* rhombohedral Al<sub>5</sub>GaAsP<sub>5</sub> (space group No. 146): PET-MAD-S 1.6+D3(BJ) (machine-learned potential) elastic constant C44 38.52 GPa, highest zone-centre vibration of the computed cell 443.4 cm⁻¹, energy of mixing from Ga6AsP5 and Al6AsP5 in the R3 structure 1.933 meV/atom, Poisson's ratio (Hill average) 0.257, Vickers hardness (empirical estimate) 7.128 GPa, longitudinal speed of sound in a polycrystal 7.034 km/s
* tetragonal BaMg<sub>2</sub>AgGa (space group No. 107): MACE-MPA-0 (machine-learned potential) elastic constant C44 24.03 GPa, Poisson's ratio (Hill average) 0.280, longitudinal speed of sound in a polycrystal 3.548 km/s, transverse speed of sound in a polycrystal 1.960 km/s, elastic Debye temperature 217.6 K
* Mg2Pb3S3Se2 (space group R-3m): PET-MAD-S 1.6 (machine-learned potential) elastic constant C44 39.38 GPa, Poisson's ratio (Hill average) 0.279, longitudinal speed of sound in a polycrystal 3.943 km/s, transverse speed of sound in a polycrystal 2.183 km/s, elastic Debye temperature 250.6 K
* tetragonal Hf<sub>5</sub>Bi<sub>4</sub> (space group No. 87): PET-OMat-S (machine-learned potential) elastic constant C44 35.08 GPa, Poisson's ratio (Hill average) 0.324
* trigonal SrCaZn<sub>2</sub>Si<sub>2</sub> (space group No. 164): PET-OMat-S (machine-learned potential) elastic constant C44 35.70 GPa, Poisson's ratio (Hill average) 0.194, longitudinal speed of sound in a polycrystal 5.204 km/s, transverse speed of sound in a polycrystal 3.208 km/s, elastic Debye temperature 371.5 K
* cubic BaMnIn<sub>3</sub> (space group No. 221): DFT (PBEsol) elastic constant C44 17.96 GPa, largest spin moment on one atom 1.864 μB, Poisson's ratio (Hill average) 0.250, longitudinal speed of sound in a polycrystal 3.768 km/s, transverse speed of sound in a polycrystal 2.176 km/s, elastic Debye temperature 242.3 K
* tetragonal TiTaWAl (space group No. 99): PET-OMAD-S (machine-learned potential) elastic constant C44 86.57 GPa, Poisson's ratio (Hill average) 0.301, longitudinal speed of sound in a polycrystal 4.847 km/s, transverse speed of sound in a polycrystal 2.584 km/s, elastic Debye temperature 339.9 K
* hexagonal Sc<sub>4</sub>SnC<sub>2</sub>Se (space group No. 187): PET-MAD-S 1.6 (machine-learned potential) elastic constant C44 61.90 GPa, Poisson's ratio (Hill average) 0.199, longitudinal speed of sound in a polycrystal 6.157 km/s, transverse speed of sound in a polycrystal 3.776 km/s, elastic Debye temperature 479.6 K